Ga3Al4P7 (R3), neutral Al vacancy (site 1 of 2), 28-atom cell by DFT-LDA (remark: doubtful: the moment doesn't fit the electron count, so bands are partly filled on this k-mesh) -> net spin moment of the cell 2.161 μB, largest spin moment on one atom 0.447 μB